Computed values

Task: estimate the DD-RSH-CAM result for ordered ZnS0.5Se0.5 (space group I-42d) (under biaxial strain of -1% in the (110) plane).
Answer: calculated smallest direct gap 3.364 eV